crystal  space group  theory  remark  ΔEf [eV/atom]
Al₂BeTe₂Se₂  P1, #1  DFT-r2SCAN  -  -0.74
InSbO₃  Pna2₁, #33  SevenNet-l3i5 (machine-learned potential)  -  -1.37
TlCdF₆  R3̄, #148  r²SCAN+SOC  -  -1.80
AuRb₂Br  R3̄m, #166  DFT-HSE06  -  -1.06
SrO3  Aea2  DFT-HSE06  -  -1.43
In₃CuLu  I4mm, #107  DFT-HSE06  doubtful: it includes the strain energy of another functional's geometry  -0.23
AgCu₂Ir₃Sc₆  Immm, #71  r²SCAN+SOC  -  -0.74
Sn₄S₃Se  Pmmm, #47  DFT-r2SCAN  -  -0.40
PdO2  R-3m  r²SCAN+D3(BJ)  -  -0.43
CaCs₂Cl₄  I4/mmm, #139  PET-OMat-S (machine-learned potential)  -  -2.37
VTiCN  R-3m  DFT-PBEsol  -  -1.16
In2Al2AsSb3  Pmm2  vdW-DF2  -  -0.26
HfTi2Pt9  P-3m1  vdW-DF-cx  doubtful: it includes the strain energy of another functional's geometry  -0.94
Al₃Cr₈B  P422, #89  MS1  -  0.41
L12 Pt3In  Pm-3m  optPBE-vdW  -  -0.34
GaIrTiSr  F4̄3m, #216  TM  -  -0.10